First-principles data

| Compound | Space group | Case | Method | Remark | Result |
|---|---|---|---|---|---|
| diamond (C) | - | complex formed by a substitutional S atom and a H interstitial (S$_\text{C}$–H$_\text{i}$), in its lowest form at each charge | DFT-r2SCAN | - | minimum principal component of the elastic dipole tensor, charge state -1, Fermi level at the valence band maximum (positive for expansion) 14.7 eV; second-largest principal value of the elastic dipole tensor P$_{ij}$ at q = -1 with the Fermi level at the valence band edge (positive sign for expansion) 21.8 eV; largest eigenvalue of the defect force-dipole tensor at charge -1, with the Fermi level at the valence band edge (positive when the defect expands the lattice) 62.4 eV |
| wurtzite BeO | P6$_3$mc | complex formed by substitutional B on the Be site and a vacant Be site (BBe–VBe), in its lowest form at each charge | DD-r2SCAN | not checked against measurements | minimum principal component of the elastic dipole tensor, charge state -1, Fermi level at the valence band maximum (positive for expansion) -2.9 eV; second-largest principal value of the elastic dipole tensor P$_{ij}$ at q = -1 with the Fermi level at the valence band edge (positive sign for expansion) 3.1 eV; largest eigenvalue of the defect force-dipole tensor at charge -1, with the Fermi level at the valence band edge (positive when the defect expands the lattice) 3.3 eV |
| o-HfO$_2$ | Pca2$_1$ | complex formed by substitutional La on the Hf site and substitutional N on the O site (LaHf–NO), in its lowest form at each charge | DFT-r2SCAN | not checked against measurements | minimum principal component of the elastic dipole tensor, charge state +2, Fermi level at the valence band maximum (positive for expansion) 15.1 eV; second-largest principal value of the elastic dipole tensor P$_{ij}$ at q = +2 with the Fermi level at the valence band edge (positive sign for expansion) 21.6 eV; largest eigenvalue of the defect force-dipole tensor at charge +2, with the Fermi level at the valence band edge (positive when the defect expands the lattice) 28.6 eV |
| wurtzite AlN | P6$_3$mc | complex formed by substitutional Hf on the Al site and substitutional Li on the Al site (HfAl–LiAl), in its lowest form at each charge | DFT-r2SCAN | not checked against measurements | minimum principal component of the elastic dipole tensor, charge state +1, Fermi level at the valence band maximum (positive for expansion) 12.4 eV; second-largest principal value of the elastic dipole tensor P$_{ij}$ at q = +1 with the Fermi level at the valence band edge (positive sign for expansion) 14.1 eV; largest eigenvalue of the defect force-dipole tensor at charge +1, with the Fermi level at the valence band edge (positive when the defect expands the lattice) 16.2 eV |
| monoclinic ZrO$_2$ | P2$_1$/c | complex formed by substitutional Al on the Zr site and substitutional Ge on the Zr site (AlZr–GeZr), in its lowest form at each charge | DFT-r2SCAN | not checked against measurements | minimum principal component of the elastic dipole tensor, charge state -3, Fermi level at the valence band maximum (positive for expansion) -6.7 eV; second-largest principal value of the elastic dipole tensor P$_{ij}$ at q = -3 with the Fermi level at the valence band edge (positive sign for expansion) 7.3 eV; largest eigenvalue of the defect force-dipole tensor at charge -3, with the Fermi level at the valence band edge (positive when the defect expands the lattice) 19.9 eV |
| diamond-cubic Ge | Fd$\bar{3}$m | complex formed by a substitutional In atom and a F interstitial (In$_\text{Ge}$–F$_\text{i}$), in its lowest form at each charge | DD-r2SCAN | - | lowest principal value of the force dipole tensor at defect charge q = 0 (positive when it dilates the crystal) 9.2 eV; middle principal value of the elastic dipole tensor P$_{ij}$ at q = 0 (positive = expands the crystal) 10.3 eV; maximum eigenvalue of the elastic dipole tensor P$_{ij}$ for q = 0 (positive = expansive) 16.0 eV |
| beta-Ga2O3 | C2/m | Be on Ga's site next to Ti on Ga's site, in its lowest form at each charge | DFT-HSE06 | not checked against measurements | lowest principal value of the force dipole tensor at defect charge q = 0 (positive when it dilates the crystal) -9.7 eV; middle principal value of the elastic dipole tensor P$_{ij}$ at q = 0 (positive = expands the crystal) -7.2 eV; maximum eigenvalue of the elastic dipole tensor P$_{ij}$ for q = 0 (positive = expansive) -5.9 eV |
| cubic Y$_2$O$_3$ | Ia$\bar{3}$ | complex formed by substitutional Si on the Y site and an O interstitial (Si$_\text{Y}$–O$_\text{i}$), in its lowest form at each charge | DFT-r2SCAN | not checked against measurements | minimum principal component of the elastic dipole tensor, charge state +1, Fermi level at the valence band maximum (positive for expansion) -7.2 eV; second-largest principal value of the elastic dipole tensor P$_{ij}$ at q = +1 with the Fermi level at the valence band edge (positive sign for expansion) -3.4 eV; largest eigenvalue of the defect force-dipole tensor at charge +1, with the Fermi level at the valence band edge (positive when the defect expands the lattice) 0.5 eV |
| sapphire (Al$_2$O$_3$) | - | complex formed by substitutional C on the Al site and a H interstitial (C$_\text{Al}$–H$_\text{i}$), in its lowest form at each charge | DFT-HSE06 | depends on the cell's size; not checked against measurements | minimum principal component of the elastic dipole tensor, charge state +2, Fermi level at the valence band maximum (positive for expansion) -2.1 eV; second-largest principal value of the elastic dipole tensor P$_{ij}$ at q = +2 with the Fermi level at the valence band edge (positive sign for expansion) 1.2 eV; largest eigenvalue of the defect force-dipole tensor at charge +2, with the Fermi level at the valence band edge (positive when the defect expands the lattice) 34.1 eV |
| 4H-SiC | - | complex formed by substitutional Cl on the C site and substitutional P on the C site (ClC–PC), in its lowest form at each charge | DD-r2SCAN | not checked against measurements | minimum principal component of the elastic dipole tensor, charge state -1, Fermi level at the valence band maximum (positive for expansion) 35.8 eV; second-largest principal value of the elastic dipole tensor P$_{ij}$ at q = -1 with the Fermi level at the valence band edge (positive sign for expansion) 37.9 eV; largest eigenvalue of the defect force-dipole tensor at charge -1, with the Fermi level at the valence band edge (positive when the defect expands the lattice) 45.3 eV |
| wurtzite ZnO | - | complex formed by substitutional Li on the Zn site and substitutional Si on the Zn site (LiZn–SiZn), in its lowest form at each charge | DFT-HSE06 | not checked against measurements | minimum principal component of the elastic dipole tensor, charge state +1, Fermi level at the valence band maximum (positive for expansion) -5.0 eV; second-largest principal value of the elastic dipole tensor P$_{ij}$ at q = +1 with the Fermi level at the valence band edge (positive sign for expansion) -4.0 eV; largest eigenvalue of the defect force-dipole tensor at charge +1, with the Fermi level at the valence band edge (positive when the defect expands the lattice) -3.0 eV |
| hexagonal La$_2$O$_3$ | - | complex formed by substitutional Hf on the La site and an O interstitial (Hf$_\text{La}$–O$_\text{i}$), in its lowest form at each charge | DD-r2SCAN | not checked against measurements | minimum principal component of the elastic dipole tensor, charge state +1, Fermi level at the valence band maximum (positive for expansion) -4.8 eV; second-largest principal value of the elastic dipole tensor P$_{ij}$ at q = +1 with the Fermi level at the valence band edge (positive sign for expansion) -2.0 eV; largest eigenvalue of the defect force-dipole tensor at charge +1, with the Fermi level at the valence band edge (positive when the defect expands the lattice) 8.4 eV |
| rutile SnO$_2$ | P4$_2$/mnm | complex formed by substitutional Sb on the Sn site and a vacant O site (SbSn–VO), in its lowest form at each charge | DD-r2SCAN | the pair may not be bound; not checked against measurements | minimum principal component of the elastic dipole tensor, charge state +3, Fermi level at the valence band maximum (positive for expansion) -7.3 eV; second-largest principal value of the elastic dipole tensor P$_{ij}$ at q = +3 with the Fermi level at the valence band edge (positive sign for expansion) 4.4 eV; largest eigenvalue of the defect force-dipole tensor at charge +3, with the Fermi level at the valence band edge (positive when the defect expands the lattice) 6.7 eV |
| alpha-Co | - | complex formed by a substitutional Au atom and a monovacancy (AuCo–VCo), in the lowest form on its migration path | DFT-PBEsol | a rival form or path lies close; the same calculation in RPBE missed its lab check | lowest principal elastic dipole moment (positive sign: defect expands the lattice) 2.7 eV; middle principal value of the elastic dipole tensor P$_{ij}$ (positive = expands the crystal) 5.3 eV; largest principal value of the elastic dipole tensor (positive for lattice expansion) 7.8 eV |
| C-type Sc$_2$O$_3$ | - | complex formed by substitutional N on the O site and a vacant Sc site (NO–VSc), in its lowest form at each charge | DFT-HSE06 | the supercell may bias an open shell's anisotropy; not checked against measurements | minimum principal component of the elastic dipole tensor, charge state +1, Fermi level at the valence band maximum (positive for expansion) -2.9 eV; second-largest principal value of the elastic dipole tensor P$_{ij}$ at q = +1 with the Fermi level at the valence band edge (positive sign for expansion) 2.5 eV; largest eigenvalue of the defect force-dipole tensor at charge +1, with the Fermi level at the valence band edge (positive when the defect expands the lattice) 4.1 eV |
| rutile GeO$_2$ | P4$_2$/mnm | Mo interstitial (Mo$_\text{i}$), in the lowest form on its migration path | DFT-HSE06 | a rival form or path lies close; the supercell may bias an open shell's anisotropy; not checked against measurements | minimum principal component of the elastic dipole tensor, charge state +2, Fermi level at the valence band maximum (positive for expansion) 42.5 eV; second-largest principal value of the elastic dipole tensor P$_{ij}$ at q = +2 with the Fermi level at the valence band edge (positive sign for expansion) 48.3 eV; largest eigenvalue of the defect force-dipole tensor at charge +2, with the Fermi level at the valence band edge (positive when the defect expands the lattice) 53.6 eV |
| zinc blende ZnSe | F$\bar{4}$3m | complex formed by a vacant Zn site and a vacant Zn site (VZn–VZn), in its lowest form at each charge | DFT-r2SCAN | the pair may not be bound; not checked against measurements | minimum principal component of the elastic dipole tensor, charge state -3, Fermi level at the valence band maximum (positive for expansion) -10.9 eV; second-largest principal value of the elastic dipole tensor P$_{ij}$ at q = -3 with the Fermi level at the valence band edge (positive sign for expansion) -8.0 eV; largest eigenvalue of the defect force-dipole tensor at charge -3, with the Fermi level at the valence band edge (positive when the defect expands the lattice) -6.9 eV |
| α-quartz SiO$_2$ | P3$_2$21 | complex formed by substitutional F on the O site and substitutional Ge on the Si site (FO–GeSi), in its lowest form at each charge | DD-r2SCAN | not checked against measurements | minimum principal component of the elastic dipole tensor, charge state +1, Fermi level at the valence band maximum (positive for expansion) -1.8 eV; second-largest principal value of the elastic dipole tensor P$_{ij}$ at q = +1 with the Fermi level at the valence band edge (positive sign for expansion) -0.3 eV; largest eigenvalue of the defect force-dipole tensor at charge +1, with the Fermi level at the valence band edge (positive when the defect expands the lattice) 1.2 eV |
| sphalerite (ZnS) | - | Ga interstitial (Ga$_\text{i}$), in the lowest form on its migration path | DFT-HSE06 | a rival form or path lies close; not checked against measurements | minimum principal component of the elastic dipole tensor, charge state +3, Fermi level at the valence band maximum (positive for expansion) 14.0 eV; second-largest principal value of the elastic dipole tensor P$_{ij}$ at q = +3 with the Fermi level at the valence band edge (positive sign for expansion) 14.0 eV; largest eigenvalue of the defect force-dipole tensor at charge +3, with the Fermi level at the valence band edge (positive when the defect expands the lattice) 14.3 eV |
| rhombohedral LaAlO3 | R-3c | Mg on Al's site next to interstitial H, in its lowest form at each charge | DFT-HSE06 | rough, as the host's stress is far from linear; not checked against measurements | minimum principal component of the elastic dipole tensor, charge state -2, Fermi level at the valence band maximum (positive for expansion) 6.1 eV; second-largest principal value of the elastic dipole tensor P$_{ij}$ at q = -2 with the Fermi level at the valence band edge (positive sign for expansion) 21.5 eV; largest eigenvalue of the defect force-dipole tensor at charge -2, with the Fermi level at the valence band edge (positive when the defect expands the lattice) 30.2 eV |
| diamond cubic Si | Fd$\bar{3}$m | complex formed by a substitutional C atom and a substitutional Pt atom (CSi–PtSi), in its lowest form at each charge | DD-r2SCAN | - | minimum principal component of the elastic dipole tensor, charge state -1, Fermi level at the valence band maximum (positive for expansion) -25.3 eV; second-largest principal value of the elastic dipole tensor P$_{ij}$ at q = -1 with the Fermi level at the valence band edge (positive sign for expansion) -18.2 eV; largest eigenvalue of the defect force-dipole tensor at charge -1, with the Fermi level at the valence band edge (positive when the defect expands the lattice) -7.3 eV |
| ordered Hf$_{0.5}$Zr$_{0.5}$O$_2$ | Pc | complex formed by substitutional C on the O site and substitutional Ga on the Hf site (CO–GaHf), an ordered alloy, in its lowest form at each charge | DFT-r2SCAN | not checked against measurements | minimum principal component of the elastic dipole tensor, charge state +3, Fermi level at the valence band maximum (positive for expansion) 0.7 eV; second-largest principal value of the elastic dipole tensor P$_{ij}$ at q = +3 with the Fermi level at the valence band edge (positive sign for expansion) 6.6 eV; largest eigenvalue of the defect force-dipole tensor at charge +3, with the Fermi level at the valence band edge (positive when the defect expands the lattice) 22.8 eV |
| zinc-blende GaP | F-43m | interstitial Ge, in the lowest form on its migration path | DFT-HSE06 | a rival form or path lies close; not checked against measurements | lowest principal value of the force dipole tensor at defect charge q = 0 (positive when it dilates the crystal) 6.4 eV; middle principal value of the elastic dipole tensor P$_{ij}$ at q = 0 (positive = expands the crystal) 12.8 eV; maximum eigenvalue of the elastic dipole tensor P$_{ij}$ for q = 0 (positive = expansive) 23.9 eV |
| cubic BAs | F$\bar{4}$3m | S interstitial (S$_\text{i}$), in the lowest form on its migration path | DFT-r2SCAN | not checked against measurements | lowest principal value of the force dipole tensor at defect charge q = 0 (positive when it dilates the crystal) 7.2 eV; middle principal value of the elastic dipole tensor P$_{ij}$ at q = 0 (positive = expands the crystal) 11.4 eV; maximum eigenvalue of the elastic dipole tensor P$_{ij}$ for q = 0 (positive = expansive) 42.1 eV |
| wurtzite GaN | - | complex formed by substitutional Ge on the Ga site and substitutional Mn on the Ga site (GeGa–MnGa), in its lowest form at each charge | DFT-HSE06 | not checked against measurements | lowest principal value of the force dipole tensor at defect charge q = 0 (positive when it dilates the crystal) 2.9 eV; middle principal value of the elastic dipole tensor P$_{ij}$ at q = 0 (positive = expands the crystal) 3.3 eV; maximum eigenvalue of the elastic dipole tensor P$_{ij}$ for q = 0 (positive = expansive) 4.4 eV |
| CuAu-type In$_{0.5}$Ga$_{0.5}$As | - | substitutional Zn on the Ga site (ZnGa), an ordered alloy, in its lowest form at each charge | DFT-r2SCAN | not checked against measurements | minimum principal component of the elastic dipole tensor, charge state -1, Fermi level at the valence band maximum (positive for expansion) -1.3 eV; second-largest principal value of the elastic dipole tensor P$_{ij}$ at q = -1 with the Fermi level at the valence band edge (positive sign for expansion) -1.3 eV; largest eigenvalue of the defect force-dipole tensor at charge -1, with the Fermi level at the valence band edge (positive when the defect expands the lattice) 0.8 eV |
| zinc-blende InP | F-43m | Se on P's site next to interstitial H, in its lowest form at each charge | DFT-r2SCAN | - | lowest principal value of the force dipole tensor at defect charge q = 0 (positive when it dilates the crystal) 4.3 eV; middle principal value of the elastic dipole tensor P$_{ij}$ at q = 0 (positive = expands the crystal) 4.3 eV; maximum eigenvalue of the elastic dipole tensor P$_{ij}$ for q = 0 (positive = expansive) 4.6 eV |
| zinc-blende GaAs | F-43m | interstitial Ir, in its lowest form at each charge | DD-r2SCAN | the spin is unsure | minimum principal component of the elastic dipole tensor, charge state +1, Fermi level at the valence band maximum (positive for expansion) 4.9 eV; second-largest principal value of the elastic dipole tensor P$_{ij}$ at q = +1 with the Fermi level at the valence band edge (positive sign for expansion) 7.3 eV; largest eigenvalue of the defect force-dipole tensor at charge +1, with the Fermi level at the valence band edge (positive when the defect expands the lattice) 15.5 eV |